amorphous Sb58Ge5S37 / r²SCAN+rVV10 (remark: a learned potential made the glass) / material density: 4.918 g/cc / Young's modulus E: 25.5 GPa / CN_avg: 2.77 / average bond length d_avg: 2.655 Å / energy of formation: -0.0615 eV/atom
amorphous Mg50Si50 oxide / r2SCAN (remark: a learned potential made the glass) / theoretical bandgap with tail states: 4.32 eV
amorphous Ta0.52Ba0.19Ga0.17Ge0.12O1.985 / r²SCAN+rVV10 (remark: a learned potential made the glass) / material density: 6.525 g/cc / Young's modulus E: 73.9 GPa / average cation coordination number: 5.84 / average bond length d_avg: 2.181 Å / energy of formation: -2.81 eV/atom
amorphous In0.68Si0.26Al0.06O1.63 / r²SCAN with HSE06's shift (remark: a learned potential made the glass) / theoretical Tauc band gap: 2.75 eV / RI at 633 nm: 1.916
amorphous La0.58Sr0.42O1.29 / r2SCAN (remark: a learned potential made the glass) / static k value: 22.2
amorphous Si92Ti8 oxide / r²SCAN with HSE06's shift (remark: a learned potential made the glass) / theoretical Tauc band gap: 5.07 eV / RI at 633 nm: 1.511
amorphous Zr0.41Si0.33Hf0.26O2 / r²SCAN+rVV10 (remark: a learned potential made the glass) / material density: 5.309 g/cc / Young's modulus E: 105 GPa / average cation coordination number: 5.54 / average bond length d_avg: 1.998 Å / energy of formation: -3.41 eV/atom
amorphous SiBOxNy (Si:B = 63:37, O:N = 55:45) / r²SCAN+rVV10 (remark: a learned potential made the glass) / material density: 2.261 g/cc / Young's modulus E: 95.0 GPa / average cation coordination number: 3.55 / average bond length d_avg: 1.603 Å / energy of formation: -1.89 eV/atom